Computed values

crystal & space group & system & experiment & functional & shear elastic modulus [GPa] & E-modulus [GPa] \\
\hline
α-Li$_2$O & - & - & Young's modulus = 140 GPa (ceramic) & r2SCAN meta-GGA & 76 & 177 \\
Ba$_2$SnI$_6$ & No. 157 & - & - & r2SCAN+rVV10 & 11.7 & 29.8 \\
NaAlTe$_2$ & No. 33 & - & - & r2SCAN+rVV10 & 10.9 & 27.4 \\
YNiF7 & P312 & - & - & r2SCAN+U & 15.2 & 41.9 \\
Sm2Ge2O7 & P21/c & - & - & r2SCAN meta-GGA & 48 & 125 \\
CeCo12B6 & No. 166 & - & - & r2SCAN meta-GGA & 126.4 & 319 \\
RbCuTe & No. 63 & - & - & r2SCAN+rVV10 & 6.2 & 16.5 \\
ThCr$_2$B$_6$ & No. 71 & - & - & r2SCAN meta-GGA & 222.4 & 517 \\
ThCoC$_2$ & No. 38 & - & - & r2SCAN meta-GGA & 97.8 & 252 \\
Cs$_3$BP$_2$ & No. 14 & no spin & - & r2SCAN+rVV10 & 4.9 & 13.3 \\
CsSiPTe & No. 2 & - & - & r2SCAN+rVV10 & 7.6 & 19.6 \\
CuReN$_2$ & No. 194 & - & - & r2SCAN meta-GGA & 116 & 306 \\